Computed values

interstitial O near the interface of amorphous SiO2 on amorphous InGaZnO4, 4.7 Å into the amorphous InGaZnO4 from interface 1, bonded to 1 Ga + 1 In + 1 O at charge +2, bonded to 2 Ga + 2 In at charge -2 by r2SCAN meta-GGA (remark: one site in one model; the glass itself may hold the carrier; the defect moves or rebonds away from this site; its depth differs with its charge; the same calculation in HSE06 missed its lab check) -> trap energy ET − EV for the +2/0 transition, with respect to the a-InGaZnO4 valence band 0.10 eV
near-interfacial V_O defect with one S atom added, a-HfO2 on a-InGaZnO4, at a depth of 0.0 Å in amorphous HfO2 from interface 1 by HSE06 hybrid DFT (remark: one site in one model; the glass itself may hold the carrier; includes a wider rearrangement of the stack; this method missed its lab check) -> trap energy ET − EV for the +4/+2 transition, with respect to the a-InGaZnO4 valence band 2.37 eV
an O vacancy with added N near the interface of amorphous Al2O3 on amorphous InGaZnO4, 2.0 Å into the amorphous Al2O3 from interface 1 by TASK (remark: one site in one model; the defect moves or rebonds away from this site; includes a wider rearrangement of the stack; an unsure charge correction; the same calculation in HSE06 missed its lab check) -> trap energy ET − EV for the +5/+4 transition, with respect to the a-InGaZnO4 valence band 0.70 eV, trap energy ET − EV for the +4/-1 transition, with respect to the a-InGaZnO4 valence band 0.86 eV